First-principles data

Cu3CaTe4 (P-43m)
functional: PBEsol
formation energy: -0.16 eV per atom

Cs2CuH4 (I4/mmm)
functional: SevenNet-0 (machine-learned potential)
remark: doubtful: it relaxed to a cell whose proportions differ from the given one's by over 8%
lowest optical phonon at the zone centre (negative if imaginary): -64.32 cm⁻¹